DFT results

hydrogen-terminated diamond (111) surface with one H on each surface C, band of the bend of CH bonded to three C (mixed with the umbrella of CH3 bonded to Si; 7 modes per cell) at the reacting site after the step C-H* + SiMe3(NMe2) → C-SiMe3* + HNMe2, cell area 0.9 nm² | PBEsol (remark: not checked against measurements; the product may have lower forms) | surface-normal component of the infrared intensity per cell 17 km/mol
baddeleyite-type hafnium oxide, substitutional Cu impurity at the Hf site (Cu_Hf), Δμi = 0 for all elements, relative to the elemental phases | HSE06 (remark: a hybrid suits this metal reservoir poorly; not checked against measurements) | E_form (EF at midgap) 9.28 eV | thermodynamically stable charge state at EF = E_VBM + Eg/2 -2 e | formation energy (charge +3, Fermi level at VBM) 10.55 eV | formation energy (charge +2, Fermi level at VBM) 10.99 eV | formation energy (charge +1, Fermi level at VBM) 11.59 eV | formation energy (charge -1, Fermi level at VBM) 13.47 eV
amorphous InGaZnO4 of low density (5.53 g/cm³), O atom (bonded to 1 In, 1 Ga and 2 Zn; to 1 In, 1 Ga and 1 Zn without the defect; 3.32 Å from the defect) at interstitial H (charge -1; as a hydroxyl; nearest metals Zn at 2.4 Å, Ga at 2.4 Å, Ga at 2.5 Å, Ga at 2.6 Å and In at 2.7 Å) | LAK on r2SCAN geometries (remark: such values missed their lab check; a learned potential made the glass; metals trap two of the electrons, and in HSE06 such forms are almost never as stable as charge +1; includes a lasting rearrangement of the glass) | ¹⁷O quadrupolar coupling constant C_Q -2.57 MHz
zinc-blende gallium phosphide (F-43m, #216), substitutional Sb impurity at the P site (Sb_P), defect conc. 1E20/cm³, charge 0 | PBEsol (partly with r2SCAN force constants) + T-matrix and Boltzmann transport (remark: the same calculation in r2SCAN missed its lab check) | 300 K lattice thermal conductivity with phonon MFPs boundary-limited to 20 nm 6.55 W/(m·K) | 300 K lattice thermal conductivity with phonon MFPs boundary-limited to 100 nm 13.6 W/(m·K) | 300 K lattice thermal conductivity with phonon MFPs boundary-limited to 1000 nm 24.2 W/(m·K)
pre-reaction complex of the gas-phase ligand exchange TiF4 + AlH(CH3)2 → TiHF3 + Al(CH3)2F, spin-zero state | ωB97M-V//ωB97X-D3(BJ) (remark: not checked against measurements) | relative enthalpy ΔH at 298 K (isolated reactants taken as zero) -56.9 kJ/mol
gas-phase ion-pair formation e⁻ + ZnH(iPr) → Zn(iPr)⁺ + H⁻ + e⁻ | r2SCAN-D4//ωB97X-D3(BJ) (remark: not checked against measurements) | 0 K thermochemical threshold energy 9.30 eV
gas-phase reaction AlBrI2 → AlI2 + Br | a collision-limit estimate on ωB97M-V//PBE0-D3(BJ) with Lindemann falloff (remark: not checked against measurements) | log10 of the upper limit to the rate constant in s⁻¹ at 300 °C in 100 Pa of N2 -22.2
an isolated pair of neutral Br and Ag atoms, lowest electronic state found, spin-unrestricted | scalar-relativistic LDA (remark: unlike r2SCAN's) | net number of unpaired electrons at 0.4 Å 2
an As dangling bond (backed by one Al, one Ga and one In) near the interface of Al2O3 on As-terminated In0.5Ga0.5As(001), 1.0 Å into the In0.5Ga0.5As from interface 2, the lower As-terminated (001) face of In0.5Ga0.5As against Al2O3, total charge 0, reaction: As• + NH3 → As-NH2 + H | RPBE + transition-state theory with a kT/h prefactor (remark: one path at one site in one model; the bonds that change differ from those named; the released atom ends up bonded, not free; not checked against measurements) | base-10 logarithm of the zero-point-corrected forward rate in s⁻¹ at 125 °C 3.3 | base-10 logarithm of the zero-point-corrected forward rate in s⁻¹ at 400 °C 7.5 | log10 of the ZPE-corrected reverse rate constant in s⁻¹ at 125 °C -1.5 | log10 of the ZPE-corrected reverse rate constant in s⁻¹ at 400 °C 4.6
electron-impact cracking of SeO2Cl gas to SeOCl⁺ + O + 2e⁻ | CCSD(T)//ωB97X-D3(BJ) (remark: not checked against measurements) | 0 K thermochemical threshold energy 11.85 eV
adsorbate-free Ru(0001), Cl atom (in Cl3W; bonded to W, and to Ru of the surface) of the adsorbed product of the step WCl4* → WCl3* + Cl* (earlier: WCl5 dissociates at its bond to Cl), coverage = 0.99/nm2 | r2SCAN ΔSCF on r2SCAN+rVV10 geometries (remark: its lab check passed, but had no case like this; the product may have lower forms) | Cl 2p3/2 core-level binding energy relative to EF (calibrated against one experimental peak) 198.95 eV
amorphous indium gallium zinc oxide with an atomic ratio of In:Ga:Zn = 2:1:3, In atom (bonded to 5 O; 3.60 Å from the defect) at an O vacancy holding one H (charge +1; as H on metal; the missing O was bonded to 1 In, 2 Ga and 1 Zn; nearest metals Ga at 1.8 Å, Zn at 2.0 Å, Ga at 2.3 Å, In at 2.6 Å and In at 3.3 Å) | LAK on r2SCAN geometries (remark: such values missed their lab check, which had only other elements; a learned potential made the glass) | ¹¹⁵In NQCC (C_Q) 238 MHz
dissociation of adsorbed Mo(NH3)F5 into adsorbed Mo(NH3)F4 and F on Mo/N-terminated β-Mo2N(001) | rev-vdW-DF2 (remark: this method puts whole depositions too far uphill) | reaction energy relative to isolated adsorbed species, without coadsorbate interactions -1.73 eV
unsupported (011) nanosheet comprising 8 cationic layers of orthorhombic Pca21-ZrO2, bulk P along [001], NH3 surface density of 1 per 38 Å² on each of the two faces | r2SCAN+rVV10 (remark: not checked against measurements; it may have no barrier to the lower form; only metastable) | relative change in interlayer spacing from the bulk value for cation layers 7 and 8 (layer 1 at the positive face of the polarisation) -11.2 %
bare TiSi2 (C54) (001), reaction HfCp2Me2 → C12H15Hf* + H* (by C-H scission; HfCp2Me2 = bis(cyclopentadienyl)dimethylhafnium), 1.57 nm² supercell | RPBE//r2SCAN+rVV10 (remark: r2SCAN+rVV10 missed its lab check on barriers; the slab has a lower form) | transition-state level, with the zero of energy at the separated reactants 1.42 eV | highest energy barrier from a minimum lying on the path itself 0.83 eV
Si adatom on Si-terminated fluorite NiSi2(111), most stable bulk-truncated termination | PBEsol (remark: not checked against measurements; which defect holds an off-stoichiometry is unsure; this ideal face wouldn't be stable in equilibrium) | E_f^eff at 300 °C (relative to stoichiometric bulk) -0.17 eV
one V atom on free-standing monolayer h-BN with a single N vacancy | RPBE on r2SCAN+rVV10 geometries (remark: the same calculation in r2SCAN+rVV10 missed its lab check; the top is a crossing of two electronic states) | transition-state energy relative to the isolated atom, for passage through the sheet -0.62 eV | energy of the penetration transition state referenced to the adatom on the pristine sheet -0.34 eV
surface reaction cyclo[CCCHCHCHCH](ads) → cyclo[CCCCHCHCH](ads) + H(ads) on Mo(321) | RPBE//rev-vdW-DF2 (remark: not checked against measurements) | reaction energy relative to isolated adsorbed species, without coadsorbate interactions -0.04 eV
LaRhGe2 (Cmcm), r2SCAN structure, axes c < a < b | PBEsol | ballistic-limit conductance per cross-sectional area, current crossing the (001) plane 0.648 ×10¹⁵ S/m² | ballistic-limit conductance per cross-sectional area, current crossing the (100) plane 0.570 ×10¹⁵ S/m² | ballistic-limit conductance per cross-sectional area, current crossing the (010) plane 0.266 ×10¹⁵ S/m² | ballistic-limit conductance per cross-sectional area, current crossing the (110) plane 0.558 ×10¹⁵ S/m² | ballistic-limit conductance per cross-sectional area, current crossing the (101) plane 0.606 ×10¹⁵ S/m² | ballistic-limit conductance per cross-sectional area, current crossing the (011) plane 0.634 ×10¹⁵ S/m²
α-quartz germanium dioxide (P3121, #152), H-H pair (H_i–H_i), energetically preferred configuration in each charge state | DD-r2SCAN (remark: the pair may not be bound; not checked against measurements) | algebraically smallest eigenvalue of Pij, the elastic dipole tensor, in the +2 charge state with EF at the valence-band edge (positive if the crystal expands) -2.8 eV | intermediate principal double-force moment of the defect (elastic dipole, positive = expansive), charge +2, Fermi level at the top of the valence band -0.8 eV | most positive principal value of the elastic dipole tensor for charge state +2, Fermi level pinned at the VBM (positive for an expansive defect) 3.3 eV
α-germanium telluride, substitutional Au impurity at the Ge site (Au_Ge), growth conditions Δμ_Au = 0 eV and Δμ_Ge = 0 eV, measured from the elemental solids or gases | r2SCAN+rVV10 with HSE06 band edges (remark: not checked against measurements) | formation energy (charge -1, Fermi level at VBM) 0.42 eV | E_form (EF at midgap) 0.06 eV
clean copper (111) surface, reaction Hf(NMe2)4 → C8H23HfN4* + H* (by C-H scission; Hf(NMe2)4 = tetrakis(dimethylamido)hafnium) at a full inhibitor layer of 1-octanethiol (bound by OctSH → C8H17S* + ½ H2; 6.1 per nm²), less one molecule per cell,, 1.48 nm² supercell | r2SCAN+rVV10 (remark: not checked against measurements; from a constrained structure, not a true saddle) | transition-state level, with the zero of energy at the separated reactants 3.85 eV | activation barrier from the adsorbed state 4.46 eV
amorphous In-Ga-Zn oxide (In:Ga:Zn = 1:3:2), Ga atom (bonded to 4 O; 3.87 Å from the defect) at interstitial H (charge -1; as H on metal; nearest metals Ga at 1.6 Å, Ga at 2.4 Å, Zn at 2.4 Å, Ga at 2.8 Å and Zn at 2.9 Å) | r2SCAN (remark: not checked against measurements; a learned potential made the glass; usually not the lowest form at this charge; includes a lasting rearrangement of the glass; without the cell's charged background, about 0.2 eV higher per unit of positive charge; with the core hole its sign may differ) | Ga 1s binding energy shift in the initial-state approximation, relative to the Ga mean in the pristine film -0.11 eV | change in the atom's initial-state Ga 1s binding energy on introducing the defect -0.51 eV
(10-14) facet of NiCl2, reaction Ni* + 2 Cl* + Htfac(g) → Ni vacancy + NiCl(tfac)(g) + HCl(g) (tfac = trifluoroacetylacetonate) at a top Ni atom (originally bonded to 5 Cl), 1.44 nm² surface cell | r2SCAN+rVV10 (remark: this method missed its lab check on which materials etch) | overall reaction energy per atom removed 3.16 eV
bare Pnma-NiSi(010) (shortest cell edge along b), surface Ni atom (bonded to 5 Si, and to Si of the adsorbate; level with the adsorbate-free surface's top heavy atom) beside reacted Si2H6 (split into H4Si2 (on Ni) and 2 × H (on Si)), coverage = 0.89/nm2 | r2SCAN+rVV10 (remark: the thin slab distorts; the surface is metastable, as it has a lower form; other products may be lower) | Ni-Si bond length (min) 2.31 angstrom | longest Ni–Si bond length 2.56 angstrom | r(Ni_surf–Si_ads) 2.34 angstrom
AlMe2Cl adsorbed on α-cristobalite SiO2(101) with 4.9 NH2 per nm², associative (non-dissociative) adsorption at 0.61 nm⁻² | ωB97M-V//r2SCAN+rVV10 (remark: not checked against measurements; counts from the monomer, though the vapour can be largely dimers; the surface is metastable, as it has a lower form) | adsorbate binding energy Eb (more negative = stronger binding) -1.76 eV
cubic indium oxide, substitutional P impurity at the O site (P_O), total spin moment of 1 μB in the +4 charge state and 0 μB in the +3 charge state | HSE06 (remark: it has rearranged away from the named sites; one charge is never the lowest (negative U); one vibration describes it poorly; the host also self-traps holes; such barriers missed their lab check, and real ones can be far lower) | classical barrier for hole capture at charge state +3 (configuration-coordinate diagram) 0.04 eV | Marcus barrier for hole capture in charge state +3 0.05 eV
decomposition of surface-bound CCHCHCHO to surface-bound CCHCHCO and hydrogen adatom on W(110) | r2SCAN+rVV10//rev-vdW-DF2 (remark: not checked against measurements) | reaction energy relative to isolated adsorbed species, without coadsorbate interactions -0.83 eV
Mo(N(CH3)2)4* on Si-terminated Mo3Si(110) | optB88-vdW//rev-vdW-DF2 (remark: the same calculation in rev-vdW-DF2 missed its lab check on binding energies; an adsorbed state has a lower form, perhaps behind a barrier) | harmonic Gibbs free energy of adsorption at 10 Pa and 200 °C 0.02 eV | harmonic Gibbs free energy of adsorption at 10 Pa and 300 °C 0.29 eV | harmonic Gibbs free energy of adsorption at 10 Pa and 400 °C 0.57 eV
gaseous ScCl3(OH2), name: aquatrichloroscandium | ωB97M-V without VV10//ωB97X-D3(BJ) | permanent dipole moment (PDM) 5.22 D
the gas-phase reaction Pd(CO)4 → Pd(CO)3 + CO | a collision-limit estimate on ωB97M(2)//PBE0-D3(BJ) (remark: not checked against measurements) | upper limit of log10 k∞ (k∞ in s⁻¹) at 200 °C 12.1
Sr4Bi3 (I-43d), r2SCAN structure | HSE06 + Boltzmann transport with a constant mean free path (remark: not checked against measurements; without dispersion, so weakly bound layers or chains may lie too far apart) | transverse orbital magnetoresistance ratio averaged over three axes for field times mean free path of 100 T nm 0.63 % | transverse orbital magnetoresistance ratio averaged over three axes for field times mean free path of 1000 T nm 11 % | three-axis-averaged longitudinal orbital magnetoresistance at Bλ = 100 T·nm 0.60 % | three-axis-averaged longitudinal orbital magnetoresistance at Bλ = 1000 T·nm 6.7 %